NaHf2N3 (space group P-3m1) / vdW-DF3-opt2 / lowest optical phonon frequency at Γ (imaginary shown as negative): 68.45 1/cm
ordered Al0.4Sc0.6N (space group C2/m, No. 12) / r2SCAN / lowest optical phonon frequency at Γ (imaginary shown as negative): 141.9 1/cm
Nb5C2N3 (space group P-6m2, No. 187) / PBEsol / lowest optical phonon frequency at Γ (imaginary shown as negative): 100.2 1/cm / basal-plane ρe-ph at 300 K: 13.39 μΩ cm / phonon-limited resistivity along the c axis at 300 K: 118.3 μΩ cm / electron-phonon mass enhancement parameter λ: 0.268 / mean free path le of conduction electrons at 300 K: 7.358 nm
CdMgSSe (space group R3m), -1.5% biaxial strain in the (0001) plane / r2SCAN / lowest optical phonon frequency at Γ (imaginary shown as negative): 29.28 1/cm / mean electronic dielectric constant ε∞: 4.918 / direction-averaged n(0): 2.218
Mg5CdS5Se (space group P3m1, No. 156) / r2SCAN / lowest optical phonon frequency at Γ (imaginary shown as negative): 35.23 1/cm / mean electronic dielectric constant ε∞: 4.090 / direction-averaged n(0): 2.022 / double refraction (ne − no): -0.003
RuTi3 (space group Immm, No. 71), +2% biaxial strain in the (001) plane, other dimensions held / r2SCAN / lowest optical phonon frequency at Γ (imaginary shown as negative): 164.5 1/cm
TiWGe2 (space group P-6m2, No. 187) / PBEsol / lowest optical phonon frequency at Γ (imaginary shown as negative): 124.1 1/cm / basal-plane ρe-ph at 300 K: 13.52 μΩ cm / phonon-limited resistivity along the c axis at 300 K: 26.92 μΩ cm / electron-phonon mass enhancement parameter λ: 0.330 / mean free path le of conduction electrons at 300 K: 8.570 nm
AgK2PO4 (space group I-42m, No. 121) / PET-MAD-S 1.6 (machine-learned potential) / lowest optical phonon frequency at Γ (imaginary shown as negative): 49.75 1/cm